Calculated properties

- SnO2 (P3221), (0001) surface plane, 8.3 Å thick film: PBEsol ionization energy 7.4 eV; vs experimental value: SnO2 (P42/mnm): ionisation energy = 8.6 eV
- SnSSe (P-3m1), 2D form, N = 3 layers: LDA (remark: doubtful) ionization energy 6.4 eV
- InGa2AsSb2 (P3m1), (11-20) surface plane, 6.5 Å thick film: PBEsol ionization energy 4.7 eV
- karrooite (MgTi2O5) (Cmcm), (001) surface plane, 5.1 Å thick film: PBE ionization energy 6.0 eV
- GaAl2P3 (Imm2), (010) surface plane, 5.8 Å thick film: PBEsol ionization energy 5.5 eV
- BiScSeTe2, neutral Se antisite on the Te site (next to 2 Bi and 1 Sc) in a sheet, 20-atom simulation cell: revTPSS (remark: doubtful) ionization energy 5.5 eV
- ScZnInO4 (R3m), (11-20) surface plane, 8.5 Å thick film: PBEsol ionization energy 5.4 eV
- ordered Sn0.5Ge0.5O2 (Cmmm), (100) surface plane, 9.7 Å thick film: PBE+D3(BJ) ionization energy 7.6 eV